crystal & space group & functional & remark & result \\
\hline
InGa$_{6}$Al & #38 & DFT-r2SCAN & - & ω$_{p}$ 10.12 eV; Fermi-surface rms average of v$_{F}$ 13.6 ×10⁵ m/s; resistivity–mean free path product (ρλ) 6.77 ×10⁻¹⁶ Ω m²; lowest plasma frequency ω$_{p}$ 8.98 eV; maximum plasma energy ħω_p 10.82 eV; ρλ along the most favorable axis 5.96 ×10⁻¹⁶ Ω m² \\
RbWO$_{2}$F$_{3}$ & #74 & DFT-HSE06 & - & calculated band gap E$_{g}$ 5.79 eV \\
Hf$_{4}$SnAsN$_{2}$ & #187 & DFT-r2SCAN & - & average atomic basin volume of hafnium from Bader analysis 13.4 Å³; average atomic basin volume of tin from Bader analysis 27.1 Å³; average atomic basin volume of arsenic from Bader analysis 21.9 Å³; average atomic basin volume of nitrogen from Bader analysis 12.6 Å³ \\
Rb$_{2}$Be$_{3}$S$_{4}$ & #72 & DFT-HSE06 & - & calculated band gap E$_{g}$ 4.35 eV \\
CoAl$_{3}$O$_{6}$ & #146 & r²SCAN + SOC & - & spin splitting of the valence band 4 meV; CB spin splitting 1 meV \\
PtRhSe4 & P2/m & r²SCAN+rVV10 & metallic, and in good metals electrons carry most of the heat & bulk modulus divided by modulus of rigidity 1.99; longitudinal sound velocity v$_{L}$ 3.65 km s⁻¹; v$_{t}$ 2.00 km s⁻¹; average sound velocity 2.23 km s⁻¹; Debye characteristic temperature 245 K; minimum lattice thermal conductivity κ$_{min}$ 0.58 W/m-K \\
FePt$_{8}$Ga$_{2}$ & #12 & DFT-r2SCAN & - & volume 14.9 Å^3/atom \\
Sr$_{2}$ZnInN & #11 & r²SCAN+rVV10 & - & Sr 4d PDOS at E$_{F}$ (states/eV/Sr atom) 0.20; Zn 3d PDOS at E$_{F}$ (states/eV/Zn atom) 0.014; In 5s PDOS at E$_{F}$ (states/eV/In atom) 0.032; In 5p PDOS at E$_{F}$ (states/eV/In atom) 0.94; N 2p PDOS at E$_{F}$ (states/eV/N atom) 0.11 \\
CePuPBr2 & P3m1 & r²SCAN+rVV10 & - & saturation magnetization 0.36 T; P(E$_{F}$) 31 % \\
La4BiTe2S & P2/m & r²SCAN+rVV10 & - & elastic constant C$_{46}$ 24.5 GPa \\
Rb$_{3}$ZnF$_{6}$ & #87 & DFT-HSE06 & - & calculated min. direct gap 1.14 eV \\
Ba$_{3}$O$_{2}$(PO$_{4}$) & #8 & DFT-HSE06 & - & calculated band gap E$_{g}$ 2.41 eV \\